Computed values

SrSnO3 (space group Cmcm), uniaxially strained by -1.6% along [100] by DFT (PBEsol) -> lowest optical phonon at the zone centre (negative if imaginary) 89.85 cm⁻¹, mean electronic relative permittivity 4.329, long-wavelength refractive index (mean over directions) 2.081
MgS (space group R3m) by DFT (PBEsol) -> lowest optical phonon at the zone centre (negative if imaginary) 72.74 cm⁻¹
AgGa4AlTe8 (space group P-42m) by HISS+SOC -> lowest optical phonon at the zone centre (negative if imaginary) 37.53 cm⁻¹
CuS (space group P63mc), +2.4% biaxial (0001) strain at constant perpendicular cell length by DFT (PBEsol) -> lowest optical phonon at the zone centre (negative if imaginary) 24.37 cm⁻¹
Ti2In2N (space group R-3m) by hybrid DFT (HSE06) -> lowest optical phonon at the zone centre (negative if imaginary) 56.31 cm⁻¹
GePTe3 (space group R-3), +3% biaxial (0001) strain at constant perpendicular cell length by DFT-LDA -> lowest optical phonon at the zone centre (negative if imaginary) 51.87 cm⁻¹
Ba3Sc2ZrO9 (space group P-3m1), +3% isotropic strain within the (11-20) plane by DFT (PBEsol) -> lowest optical phonon at the zone centre (negative if imaginary) 66.30 cm⁻¹
NiCuSb2 (space group P-3m1), -2% isotropic strain within the (11-20) plane by DFT (r2SCAN) -> lowest optical phonon at the zone centre (negative if imaginary) 111.2 cm⁻¹
AlGaTe3 (space group Cmc21) by PET-OMat-S+D3(BJ) (machine-learned potential) -> lowest optical phonon at the zone centre (negative if imaginary) 36.33 cm⁻¹
SrAuAs (space group P-6m2) by SevenNet-l3i5 (machine-learned potential) -> lowest optical phonon at the zone centre (negative if imaginary) 28.79 cm⁻¹
LaTaSi3 (space group P63/mmc) by DFT (PBEsol) -> lowest optical phonon at the zone centre (negative if imaginary) 92.31 cm⁻¹, resistivity from phonons at 300 K (in the basal plane) 53.91 μΩ cm, resistivity from phonons at 300 K (along c) 36.32 μΩ cm, electron-phonon coupling constant λ 0.545, electrons' mean free path at 300 K 5.620 nm
TaNb6Ag (space group Pm-3) by DFT (PBEsol) -> lowest optical phonon at the zone centre (negative if imaginary) 93.97 cm⁻¹